{"compound": "CaLaPtAg", "space_group": "Amm2, no. 38", "method": "r²SCAN", "G [GPa]": 22.0, "elastic modulus [GPa]": 59.0, "Poisson's ratio": 0.34, "ρ [g/cm³]": 7.77, "inverse volume compressibility [GPa]": 59.7, "universal elastic anisotropy index": 0.35}
{"compound": "Sc5In", "space_group": "Cmmm, no. 65", "method": "r²SCAN", "worst-axis resistivity scaling figure of merit ρ0 × λ [×10⁻¹⁶ Ω m²]": 59.3}